Computed values

Task: estimate the DFT (r2SCAN) result for Sn2Au3Ag4 in #12.
Answer: mean ε2 over 800–2500 nm (interband only, no Drude term) 62

Task: estimate the DFT (r2SCAN) result for Al5Sr4 in #194.
Answer: width of the hyperbolic region 0.00 eV and mean ε2 over 800–2500 nm (interband only, no Drude term) 33

Q: What does DFT (r2SCAN) give for BaMgAg2Zn in Imm2?
A: The minimum Ag–Zn interatomic distance is 2.71 Å, the minimum Mg–Zn interatomic distance is 2.81 Å and the minimum Ba–Ag interatomic distance is 3.43 Å.

Task: estimate the DFT (r2SCAN) result for AuAg3La in #11.
Answer: rigidity modulus 16.8 GPa, elastic modulus (E) 47.2 GPa, negative ratio of transverse to axial strain 0.41, D_calc 10.2 g/cc, bulk modulus B 83.6 GPa and universal anisotropy 3.1